Calculated properties

Q: What does r2SCAN give for the Ge–F complex (GeGa–FO) in monoclinic gallia (q = 0, sites: O (3 Ga at 1.84–1.94 Å) and Ga (4 O at 1.84–1.87 Å)) (remark: such values missed their lab check)?
A: The initial-state O 1s BE shift vs. pristine bulk (one atom, 3.4 Å from defect center) is -0.19 eV, the O 1s binding energy shift from the defect-free crystal in the initial-state approximation, for one atom 3.5 Å from the defect centre (lower value of 2 site types at this distance) is -0.25 eV, the O 1s BE(defective) − BE(pristine), initial state only, single atom, higher-valued of 2 kinds of site at 3.5 Å from the defect centre is 0.09 eV, the initial-state O 1s BE shift vs. pristine bulk (one atom, 3.6 Å from defect center) is 0.00 eV, the initial-state O 1s BE shift vs. pristine bulk (one atom, 4.5 Å from defect center) is 0.19 eV and the initial-state O 1s BE shift vs. pristine bulk (one atom, 5.6 Å from defect center) is -0.18 eV.

Q: What does r2SCAN molecular dynamics give for one impact of a neutral 75 eV Ar atom on bromine-terminated silicon (100) in the 2×1 reconstruction (one Br at each end of every dimer) (polar angle 0°, aim 0.1 Å from highest Si, trajectory clearing Br at 2.1 Å above the top by 0.77 Å and Si at the top by 0.10 Å, T$_{slab}$ = 0 K) (remark: not checked against measurements; not converged with the k-mesh; a longer run might end differently; one trajectory, not a mean)?
A: The N$_{broken}$, slab bonds still broken between remaining atoms after relaxing is 3 and the number of new bonds in the slab between the atoms that remain, after relaxing is 7.

Task: estimate the r2SCAN ΔSCF on r2SCAN+rVV10 geometries result for a Ti atom (bonded to 4 F, and to O of the surface) of intact adsorbed TiF4 on Ru(0001), with a quarter layer of O in hcp hollows (2×2) (coverage 0.99 per nm²) (remark: its lab check passed, but had no case like this; its calibration, in a metal, may not carry over; a bond of the surface opens; less sure for a transition metal in a compound).
Answer: E$_{B}$(Ti 2p3/2) (E$_{F}$ = 0, calibrated to one experimental line) 456.61 eV

Task: estimate the r2SCAN on HSE06 geometries result for the F–Mn complex ($\mathrm{F_{i}}$–$\mathrm{Mn_{Ga}}$) in gallium(III) nitride (GaN) (charge -1, spin 2, about Cs symmetry, nucleus: Ga with 4 N at 1.96 to 2.01 Å and 1 F at 2.04 Å, 3.15 Å from the atom with the most spin, mean of 2 alike) (remark: the isotropic part lacks core polarization; in a test radical the isotropic part was over 25% off the all-electron value).
Answer: A$_{iso}$(⁶⁹Ga) 6.31 MHz and dipolar hyperfine coupling T(⁶⁹Ga) (A∥ = A$_{iso}$ + 2T) 0.95 MHz

Q: What does r2SCAN-D4//ωB97X-D3(BJ) give for the gas-phase ligand exchange WBr5 + BCl3 → WBr4Cl + BBrCl2 (remark: not checked against measurements; strong spin-orbit coupling is left out)?
A: The H(products) − H(reactants) at 298 K is 10.6 kJ/mol.

Q: What does HSE06 give for V_Al near the SiO$_{2}$/Al$_{0.25}$Ga$_{0.75}$N interface on the polar faces of Al$_{0.25}$Ga$_{0.75}$N (1.4-Å depth in Al$_{0.25}$Ga$_{0.75}$N relative to interface 2, (000$\bar{1}$) (N-polar) Al$_{0.25}$Ga$_{0.75}$N face adjoining SiO$_{2}$, bonded to 4 N atoms) (remark: one site in one model)?
A: The net spin moment, q = -3 is 0.00 μB and the shortest N-N distance across the vacancy in charge state -3 is 3.37 Å.

Q: What does r2SCAN ΔSCF give for an O atom (neighbours Ga at 1.85 Å (which has 5 O), Zn at 1.89 Å (4 O), Ga at 1.90 Å (5 O); 3.61 Å from the defect) at interstitial H (charge -1; as H on metal; nearest metals Zn at 1.7 Å, Ga at 1.7 Å, Zn at 2.7 Å, Zn at 3.0 Å and Zn at 3.1 Å) in non-crystalline Ga-Zn oxide of metal composition Ga:Zn = 1:2 (remark: not checked against measurements; a learned potential made the glass; usually not the lowest form at this charge; without the cell's charged background, about 0.2 eV higher per unit of positive charge)?
A: The O 1s core-level binding energy shift relative to the O average in the defect-free film is -0.23 eV.

Task: estimate the result of a mean-field microkinetic model on rev-vdW-DF2 (worse than guessing on published processes) for thermal ALD of TiSi2 on Si-terminated C49-TiSi2(021) (axes a < c < b) from Ti(CH3CH(CH3)O)4, then SiH3N(CH3)2 (doses: 10 Pa for 2 s then 100 Pa for 10 s, with 5 s purges) (remark: this model missed its lab check; growth from the precursor alone may be false; the model has no sink for the precursor's carbon, so any that stays limits growth; no growth of TiSi2, with solid C favoured; that may be false, as this functional puts deposition too far uphill; not yet steady).
Answer: net Si deposition per ALD cycle at 200 °C 0.00 atoms/nm² and net Ti deposition per ALD cycle at 200 °C 0.00 atoms/nm²